K2ZnV2O7 (P-421m, No. 113), temperature: 300, mass of: Zn, mass: 24.3 by Boltzmann equation in the hybrid HSE06, with Zn's mass set to 24.3 → share of the lattice thermal conductivity that is tunnelling between modes at 300 K by the Boltzmann equation in HSE06, with one element's mass changed 37.77 %, share of the heat-carrying phonons' scattering that is by four-phonon collisions at 300 K by the Boltzmann equation in HSE06, with one element's mass changed 25.1 %, free path beyond which half of the heat is carried at 300 K by the Boltzmann equation in HSE06, with one element's mass changed 3.0 nm, lattice thermal conductivity along a at 300 K by the Boltzmann equation in HSE06, with one element's mass changed 1.45 W/(m K), lattice thermal conductivity along b at 300 K by the Boltzmann equation in HSE06, with one element's mass changed 1.45 W/(m K), lattice thermal conductivity along c at 300 K by the Boltzmann equation in HSE06, with one element's mass changed 0.61 W/(m K)
ZnAlRhO4 (Imma, No. 74), temperature: 300, mass of: Al, mass: 58.9 by Boltzmann equation in the hybrid HSE06, with Al's mass set to 58.9 → share of the lattice thermal conductivity that is tunnelling between modes at 300 K by the Boltzmann equation in HSE06, with one element's mass changed 0.74 %, share of the heat-carrying phonons' scattering that is by four-phonon collisions at 300 K by the Boltzmann equation in HSE06, with one element's mass changed 3.4 %, free path beyond which half of the heat is carried at 300 K by the Boltzmann equation in HSE06, with one element's mass changed 212.0 nm, lattice thermal conductivity along a at 300 K by the Boltzmann equation in HSE06, with one element's mass changed 36.13 W/(m K), lattice thermal conductivity along b at 300 K by the Boltzmann equation in HSE06, with one element's mass changed 43.33 W/(m K), lattice thermal conductivity along c at 300 K by the Boltzmann equation in HSE06, with one element's mass changed 41.41 W/(m K)
NaCuO2 (sodium cuprate(III)) (Cmcm, No. 63), temperature: 300, mass of: Na, mass: 39.1 by Boltzmann equation in the hybrid HSE06, with Na's mass set to 39.1 → share of the lattice thermal conductivity that is tunnelling between modes at 300 K by the Boltzmann equation in HSE06, with one element's mass changed 5.81 %, share of the heat-carrying phonons' scattering that is by four-phonon collisions at 300 K by the Boltzmann equation in HSE06, with one element's mass changed 16.6 %, free path beyond which half of the heat is carried at 300 K by the Boltzmann equation in HSE06, with one element's mass changed 6.3 nm, lattice thermal conductivity along a at 300 K by the Boltzmann equation in HSE06, with one element's mass changed 2.46 W/(m K), lattice thermal conductivity along b at 300 K by the Boltzmann equation in HSE06, with one element's mass changed 3.40 W/(m K), lattice thermal conductivity along c at 300 K by the Boltzmann equation in HSE06, with one element's mass changed 14.29 W/(m K)
RuSeS (P213, No. 198), temperature: 300, mass of: Ru, mass: 192.2 by Boltzmann equation in the hybrid HSE06, with Ru's mass set to 192.2 → share of the lattice thermal conductivity that is tunnelling between modes at 300 K by the Boltzmann equation in HSE06, with one element's mass changed 0.41 %, share of the heat-carrying phonons' scattering that is by four-phonon collisions at 300 K by the Boltzmann equation in HSE06, with one element's mass changed 1.3 %, free path beyond which half of the heat is carried at 300 K by the Boltzmann equation in HSE06, with one element's mass changed 215.2 nm, lattice thermal conductivity along a at 300 K by the Boltzmann equation in HSE06, with one element's mass changed 31.73 W/(m K), lattice thermal conductivity along b at 300 K by the Boltzmann equation in HSE06, with one element's mass changed 31.73 W/(m K), lattice thermal conductivity along c at 300 K by the Boltzmann equation in HSE06, with one element's mass changed 31.73 W/(m K)